* Si0.5Ge0.5(001)-(2×1) at the Si in-plane lattice parameter (ε = −2.0%), otherwise clean, reaction SnH3* → SnH2* + H* (decomposition of an adsorbed fragment; the group's H moves to a surface Si atom that is three or more bonds from its site, and its Sn atom bonds to a surface Si atom that is two bonds from its site) at the two atoms of one dimer (Si-SnH3 and Si-H), in-plane supercell area 2.36 nm²: RPBE//r2SCAN+rVV10 (remark: r2SCAN+rVV10 missed its lab check on barriers; a state with two lone dangling bonds may have a lower, spin-polarized form; one random arrangement of the alloy) Ea 0.45 eV, activation energy of the reverse reaction 1.19 eV